{"formula": "MgMnAu₂ intermetallic", "sg": "Fm3̄m, No. 225", "case": "(110) surface, thickness t = 4.5 Å", "xc": "r2SCAN+rVV10", "DOS within ~0.2 eV of E_F [states/eV per atom]": 0.492, "spin polarisation near the Fermi level [%]": -23.79}
{"formula": "barium iridium platinum oxide (BaIrPtO₆)", "sg": "P312, No. 149", "case": "(112̄0) surface, thickness t = 7.9 Å", "xc": "optB88-vdW", "DOS within ~0.2 eV of E_F [states/eV per atom]": 0.570, "spin polarisation near the Fermi level [%]": 17.31, "maximum atom-resolved spin moment [Bohr magnetons]": 0.539}